| Compound | System | Functional | Remark | Result |
|---|---|---|---|---|
| a-GeSe2 | reaction Ge-Se + NH3 → Ge-NH2 + H-Se of one molecule with one Ge-Se bond, min. found across such bonds | rev-vdW-DF2 on r²SCAN+rVV10 geometries | barely checked against measurements; a learned potential made the glass; probably about 0.2 eV too low, to judge by coupled cluster on molecules; a higher saddle may lie on the way | energy of the transition state with respect to the separated reactants (free molecule and glass) 0.30 eV |
| fluorinated bixbyite In2O3(111) with 3.4 F/nm² | ligand transfer F* + Al(CH3)3 → CH3* + AlF(CH3)2, which hands CH3 to a top In atom (originally bonded to 3 O and 3 F; already with 1 CH3 in place of as many F), surface unit cell of 1.78 nm² | HSE06-D3(BJ)//r²SCAN+rVV10 | r2SCAN+rVV10 missed its lab check on barriers; a higher saddle may lie on the way; other bonds change too; the barrier may be largely the molecule's release from another site | TS energy relative to separated reactants -0.46 eV; reverse activation energy from the adsorbed products 2.43 eV |
| hydrogenated amorphous silicon carbide (a-SiC:H, 42 at.% H, Si40C44H60 cell) | reaction Si-H + HBr → Si-Br + H2 of one molecule with one Si-H bond, at one 1.49 Å Si–H bond selected for a low transition-state energy, attacked Si coordinated by 1 H and 3 C, leaving H by 1 Si | r²SCAN+rVV10 | barely checked against measurements; the glass is a bond-switching model; probably about 0.2 eV too low, to judge by coupled cluster on molecules | energy of the transition state with respect to the separated reactants (free molecule and glass) 0.61 eV; barrier to reaction from the molecule's energetically most favourable state beside the bond 0.62 eV |
| clean AlN(0001)-(2×2) with Al adatoms | reaction N2H4(g) → NH2* + NH2* (dissociative adsorption; NH2 goes to the Al adatom and NH2 to the Al rest atom) at an adatom and the nearest rest atom (bare Al and bare Al), surface cell area 1.00 nm² | r²SCAN+rVV10 | this method missed its lab check on barriers | transition state energy with respect to the isolated reactants -1.43 eV; reverse barrier 3.61 eV |
| amorphous Ta3N5 | reaction Ta-N + H2 → Ta-H + H-N of one molecule with one Ta-N bond, at one 2.2 Å bond picked for a low transition state, with the attacked Ta bonded to 6 N, and the leaving N to 4 Ta at angles of 96°, 98° and 160° to the bond | r²SCAN+rVV10 | barely checked against measurements; a learned potential made the glass; probably about 0.2 eV too low, to judge by coupled cluster on molecules; the search is unsure in glasses with a metal; the attacked bond doesn't fully break | energy of the transition state with respect to the separated reactants (free molecule and glass) 0.83 eV; barrier to reaction from the molecule's energetically most favourable state beside the bond 0.36 eV |
| Si46N32C26H28 model of a-SiCN:H at 21 at% H | reaction Si-H + HCl → Si-Cl + H2 of one molecule with one Si-H bond, at one 1.49 Å bond picked for a low transition state and for a low product, with the attacked Si bonded to 1 H, 2 N and 1 C, and the leaving H to 1 Si | r²SCAN+rVV10 | barely checked against measurements; the glass is a bond-switching model; this glass's gap and easiest reactions may be those of defects; probably about 0.2 eV too low, to judge by coupled cluster on molecules | energy of the transition state with respect to the separated reactants (free molecule and glass) 0.78 eV; barrier to reaction from the molecule's energetically most favourable state beside the bond 1.04 eV |
| a-Na2Si2O5 | reaction Na-O + H2 → Na-H + H-O of one molecule with one Na-O bond, min. found across such bonds | rev-vdW-DF2 on r²SCAN+rVV10 geometries | barely checked against measurements; a learned potential made the glass; probably about 0.2 eV too low, to judge by coupled cluster on molecules; the search is unsure in glasses with a metal; the attacked bond doesn't fully break | energy of the transition state with respect to the separated reactants (free molecule and glass) 1.04 eV |
| amorphous SiBCN network in which 8% of the atoms are hydrogen (simulation cell Si28B24N54C8H10) | reaction Si-C + CH3OH → Si-OCH3 + H-C of one molecule with one Si-C bond, mean of representative bonds, n = 3 | rev-vdW-DF2 on r²SCAN+rVV10 geometries | barely checked against measurements; the glass is a bond-switching model; this glass's gap and easiest reactions may be those of defects; probably about 0.2 eV too low, to judge by coupled cluster on molecules; many such bonds gave no path; at some sites the attacked bond doesn't fully break | energy of the transition state with respect to the separated reactants (free molecule and glass) 3.69 eV |
| hydroxylated ZrO2 (monoclinic) (-111), 4.5 bridging OH/nm^2 | reaction O-H* + TaCl5 → O-TaCl4* + HCl (first ligand exchange), surface cell area 1.33 nm² | RPBE//r²SCAN+rVV10 | r2SCAN+rVV10 missed its lab check on barriers; the saddle covers only part of the step | transition state energy with respect to the isolated reactants -0.19 eV; energetic span of the reaction path, desorption included (largest rise from any state to a later one) 0.72 eV |
| H-free a-SiO_xC_y with 9 at.% C (cell composition Si42C10O64) | reaction Si-O + H2S → Si-SH + H-O of one molecule with one Si-O bond, attack on Si bonded to 3 O and 1 C, cleaving one typical 1.67 Å bond to O that bridges 2 Si at 131° | PBE0-D3(BJ) on r²SCAN+rVV10 geometries | barely checked against measurements; the glass is a bond-switching model; other bonds change too; probably about 0.2 eV too low, to judge by coupled cluster on molecules; the highest of 2 saddles | energy of the transition state with respect to the separated reactants (free molecule and glass) 2.22 eV; barrier to reaction from the molecule's energetically most favourable state beside the bond 2.75 eV |
| Ge(110), with one F on each top Ge atom | etch step (*Ge)GeF3 + Br(g) → *Ge• + GeBrF3(g) (Br• breaking the last Ge-Ge back bond; once the site has reacted with 2 F2), 1.36 nm² cell | HSE06-D3(BJ)//r²SCAN+rVV10 | this method missed its lab check on barriers; semilocal DFT tends to lower or remove radicals' barriers; without the halogen atom's spin-orbit coupling | TS energy relative to separated reactants 0.23 eV |
| a-GeSe | reaction Ge-Ge + H2S → Ge-SH + H-Ge of one molecule with one Ge-Ge bond, one 2.6 Å bond taken as representative, with the attacked Ge bonded to 3 Se and 1 Ge and the leaving Ge bonded to 2 Se and 1 Ge at angles of 94° and 103° to the bond | rev-vdW-DF2 on r²SCAN+rVV10 geometries | barely checked against measurements; a learned potential made the glass; probably about 0.2 eV too low, to judge by coupled cluster on molecules; the attacked bond doesn't fully break | energy of the transition state with respect to the separated reactants (free molecule and glass) 1.78 eV |
| a-Al3O3N | reaction Al-O + H2 → Al-H + H-O of one molecule with one Al-O bond, one site selected as typical, initial bond length 1.79 Å, attacked Al linked to 2 O and 2 N, leaving-group O to 3 Al at 119° and 139° to the bond being broken | r²SCAN+rVV10 | barely checked against measurements; a learned potential made the glass; other bonds change too; probably about 0.2 eV too low, to judge by coupled cluster on molecules; the search is unsure in glasses with a metal; the attacked bond doesn't fully break | energy of the transition state with respect to the separated reactants (free molecule and glass) 2.72 eV |
| OSG (SiCOH) with one methyl group per three Si atoms (modeled as Si30C10O55H30) | reaction Si-CH3 + CH3OH → Si-OCH3 + CH4 of one molecule with one Si-CH3 bond, attack on Si bonded to 3 O and 1 C, cleaving one 1.83 Å bond to C that carries 3 H and 1 Si, at 108°, 112° and 113° to that bond, site chosen for low TS energy | r²SCAN+rVV10 | barely checked against measurements; the glass is a bond-switching model; probably about 0.2 eV too low, to judge by coupled cluster on molecules | energy of the transition state with respect to the separated reactants (free molecule and glass) 1.36 eV; barrier to reaction from the molecule's energetically most favourable state beside the bond 1.87 eV |
| amorphous SiOCN network in which 11% of the atoms are hydrogen (simulation cell Si40O40N18C10H14) | reaction Si-O + HBr → Si-Br + H-O of one molecule with one Si-O bond, mean of representative bonds, n = 3 | r²SCAN on r²SCAN+rVV10 geometries | barely checked against measurements; the glass is a bond-switching model; probably about 0.2 eV too low, to judge by coupled cluster on molecules; many such bonds gave no path; at some sites the attacked bond doesn't fully break; at some sites the search may have missed a lower form; at some sites a higher saddle may lie on the way | energy of the transition state with respect to the separated reactants (free molecule and glass) 2.48 eV; barrier to reaction from the molecule's energetically most favourable state beside the bond 2.18 eV |
| amorphous GeO2 | reaction Ge-O + NH3 → Ge-NH2 + H-O of one molecule with one Ge-O bond, lowest found in a search over such bonds | r²SCAN+rVV10 | barely checked against measurements; a learned potential made the glass; probably about 0.2 eV too low, to judge by coupled cluster on molecules; not counting bonds whose product is barely a minimum | energy of the transition state with respect to the separated reactants (free molecule and glass) -0.15 eV |
| a-As2Se3 | reaction As-As + HCl → As-Cl + H-As of one molecule with one As-As bond, mean of representative bonds, n = 3 | r²SCAN on r²SCAN+rVV10 geometries | barely checked against measurements; a learned potential made the glass; probably about 0.2 eV too low, to judge by coupled cluster on molecules; many such bonds gave no path; at some sites the attacked bond doesn't fully break | energy of the transition state with respect to the separated reactants (free molecule and glass) 1.52 eV; barrier to reaction from the molecule's energetically most favourable state beside the bond 1.33 eV |
| (101)-oriented alpha-cristobalite SiO2 with a silanol number of 4.9 OH/nm2 (all single silanols) | reaction O-W(NtBu)2(NMe2)* + H → O-W(NtBu)2* + HNMe2 (ligand's removal by a hydrogen atom; following O-H* + W(NtBu)2(NMe2)2 → O-W(NtBu)2(NMe2)* + HNMe2; the grafted W is bonded to one O of the surface), 1.63 nm² surface cell | HSE06-D3(BJ)//r²SCAN+rVV10 | not checked against measurements | E_TS relative to the separated reactants -0.32 eV; reverse activation energy relative to the adsorbed products 1.43 eV; overall barrier for reaction and desorption, taken as the largest uphill energy difference from any earlier to any later state 1.47 eV |
| hydrogenated amorphous silicon, with 10% H (modelled as H12Si108) | reaction Si-H + HBr → Si-Br + H2 of one molecule with one Si-H bond, at one 1.5 Å bond picked as typical, with the attacked Si bonded to H at 1.50, Si at 2.38, Si at 2.39 and Si at 2.41 Å, and the leaving H to 1 Si | PBE0-D3(BJ) on r²SCAN+rVV10 geometries | barely checked against measurements; a learned potential made the glass; some cells of the glass have a lower form; probably about 0.2 eV too low, to judge by coupled cluster on molecules | energy of the transition state with respect to the separated reactants (free molecule and glass) 1.02 eV |
| a-CaMgSi2O6 | reaction Ca-O + NH3 → Ca-NH2 + H-O of one molecule with one Ca-O bond, one selected 2.31 Å bond with a low TS and a low product, the attacked Ca bonded to 6 O, the leaving O bonded to 1 Si and 2 Ca at 108° and 132° to the bond | r²SCAN on r²SCAN+rVV10 geometries | barely checked against measurements; a learned potential made the glass; other bonds change too; probably about 0.2 eV too low, to judge by coupled cluster on molecules; the search is unsure in glasses with a metal; the attacked bond doesn't fully break | energy of the transition state with respect to the separated reactants (free molecule and glass) 0.89 eV |
| silicon-rich amorphous SiN:H containing 13 at.% hydrogen (modeled as Si52N56H16) | reaction Si-H + NH3 → Si-NH2 + H2 of one molecule with one Si-H bond, at one 1.49 Å bond picked for a low product, with the attacked Si bonded to 1 H, 2 N and 1 Si, and the leaving H to 1 Si | rev-vdW-DF2 on r²SCAN+rVV10 geometries | barely checked against measurements; the glass is a bond-switching model; probably about 0.2 eV too low, to judge by coupled cluster on molecules | energy of the transition state with respect to the separated reactants (free molecule and glass) 0.76 eV; barrier to reaction from the molecule's energetically most favourable state beside the bond 1.20 eV |
| a-La2Si2O7 | reaction Si-O + H2 → Si-H + H-O of one molecule with one Si-O bond, scission of one typical 1.63 Å bond, first shell of attacked Si: 4 O, of departing O: 1 Si + 2 La, O-centered angles involving this bond 103° and 134° | r²SCAN+rVV10 | barely checked against measurements; a learned potential made the glass; other bonds change too; probably about 0.2 eV too low, to judge by coupled cluster on molecules; the search is unsure in glasses with a metal; the highest of 2 saddles | energy of the transition state with respect to the separated reactants (free molecule and glass) 2.55 eV |
| a-HfSiO4 | reaction Si-O + NH3 → Si-NH2 + H-O of one molecule with one Si-O bond, mean of representative bonds, n = 3 | r²SCAN+rVV10 | barely checked against measurements; a learned potential made the glass; probably about 0.2 eV too low, to judge by coupled cluster on molecules; the search is unsure in glasses with a metal; at some sites the attacked bond doesn't fully break; the search may have missed a lower form; at some sites a higher saddle may lie on the way | energy of the transition state with respect to the separated reactants (free molecule and glass) 1.49 eV |
| borophosphosilicate glass with three B and two P to 14 Si (modelled as Si28B6P4O75) | reaction Si-O + HBr → Si-Br + H-O of one molecule with one Si-O bond, at one 1.61 Å bond picked as typical, with the attacked Si bonded to 4 O, and the leaving O to 2 Si at an angle of 150° to the bond | r²SCAN on r²SCAN+rVV10 geometries | barely checked against measurements; the glass is a bond-switching model; probably about 0.2 eV too low, to judge by coupled cluster on molecules | energy of the transition state with respect to the separated reactants (free molecule and glass) 2.07 eV; barrier to reaction from the molecule's energetically most favourable state beside the bond 2.12 eV |